Simulation summary

Si(110)-H surface with 4.8 nm⁻² of additional adsorbed H on top of one H per top Si atom, removal of one surface atom as SiH4(g), 1.25 nm² surface cell
functional: HSE06//r2SCAN+rVV10
remark: not checked against measurements; a rebuilt layer, which a real surface needn't reach; an upper bound
ΔE_removal at the most favorable site found, with any ligands drawn from the surface: 0.57 eV